DFT results

Formula & Symmetry & System & Theory & Remark & Result \\
\hline
GaN (gallium mononitride) & - & $\mathrm{Te_{Ga}}$ center, 1/18 substitution & r2SCAN+rVV10 & - & net magnetic moment of the simulation cell (spin only) 1 μB; maximum atom-resolved spin moment 0.175 μB \\
orthorhombic Hf$_2$N$_2$Se & Immm & $\mathrm{Bi_{Se}}$ center, 1/5 substitution & r2SCAN+D3(BJ) & - & net magnetic moment of the simulation cell (spin only) 1 μB; maximum atom-resolved spin moment 0.355 μB \\
rhombohedral MgCN$_2$ (magnesium carbodiimide) & R$\bar{3}$m & $\mathrm{As_{C}}$ center, 1/8 substitution & DFT (LDA) & - & net magnetic moment of the simulation cell (spin only) 0.999 μB; maximum atom-resolved spin moment 0.336 μB \\
rhombohedral AgVF$_6$ & R$\bar{3}$ & $\mathrm{Hg_{Ag}}$ center, 1/4 substitution & DFT (r2SCAN) & - & net magnetic moment of the simulation cell (spin only) 1 μB; maximum atom-resolved spin moment 0.325 μB \\
rhombohedral Bi$_2$FeAlO$_6$ & R$\bar{3}$ & $\mathrm{Vac_{Bi}}$[0] center, 40 atoms per supercell & DFT-PBEsol & not the ground state & net magnetic moment of the simulation cell (spin only) 17 μB; maximum atom-resolved spin moment 3.594 μB \\
Pd3ZnO6 & Cmmm & neutral Pd vacancy (6-fold site), 40-atom cell & DFT-PBEsol & doubtful: the moment doesn't fit the electron count, so bands are partly filled on this k-mesh & net magnetic moment of the simulation cell (spin only) 3.068 μB; maximum atom-resolved spin moment 0.255 μB \\
tetragonal Ba$_3$Tm$_2$O$_5$Cl$_2$ & I4/mmm & $\mathrm{Vac_{Ba}}$[0] center (12-fold site), 24 atoms per supercell & DFT-PBEsol & - & net magnetic moment of the simulation cell (spin only) 10 μB; maximum atom-resolved spin moment 1.945 μB \\
tetragonal Na$_4$NpO$_5$ & I4/m & $\mathrm{Np_{Na}}$[0] center, 30 atoms per supercell & DFT-PBEsol & - & net magnetic moment of the simulation cell (spin only) 9 μB \\